Calculated properties

## Fe3 Ni5 Pt4 (Amm2), +4.5% (010) biaxial strain
GGA-PBEsol results
theoretical bandgap energy: 0.00 eV